Q: What does DFT-PBEsol give for Cs2CuF6 (#225)?
A: The total magnetic moment per atom is 0.11 μB per atom.